TiSnPt2Se8 (C2/m), neutral Se vacancy (site 4 of 4), 24-atom cell, from the pure elements by r2SCAN+rVV10 → formation energy 1.42 eV
ordered Ga$_{0.2}$Al$_{0.8}$Sb (I$\bar{4}$), neutral copper at an interstitial site ($\mathrm{Cu_{i}}$), relative to the pure elements, supercell of 30 atoms by r²SCAN (remark: doubtful: it includes the strain energy of another functional's geometry) → formation energy 1.80 eV